DFT results

Na$_2$YScSeS$_3$ (Pm) by WC -> calculated E$_g$ 1.7 eV
InVO$_4$-I by HSE06 -> calculated E$_g$ 4.7 eV
K$_2$BaTa$_2$O$_7$ (I4/mmm), at a pressure of 4 GPa by HSE06 -> calculated E$_g$ 3.6 eV
Ta$_2$O$_5$ (Cmmm), at a pressure of 6 GPa by DD-r²SCANH -> calculated E$_g$ 4.5 eV [expt.: Ta2O5 (phase not stated) at ambient pressure: band gap 4.0 eV (approximate)]